Simulation summary

r2SCAN+rVV10 run on KLiHgBr₄ (space group P2₁/m, #11) finished: modulus of the lithium nuclear quadrupole coupling e²Qq/h = 0.024 MHz, highest zero-field quadrupole resonance frequency of the Li nuclei = 0.012 MHz